When Sr2RhAs (P21/m) is calculated with r2SCAN+rVV10, the electronic DOS at the Fermi energy is 0.10 per eV per atom.
We ran r2SCAN on hexagonal YScAu (#189) and found that its electronic DOS at the Fermi energy is 0.54 per eV per atom.
We ran r2SCAN on monoclinic Au6Ga2Sn (#12) and found that its electronic DOS at the Fermi energy is 0.31 per eV per atom.
When monoclinic Zr2PtGa2 (#12) is calculated with r2SCAN, the electronic DOS at the Fermi energy is 0.77 per eV per atom.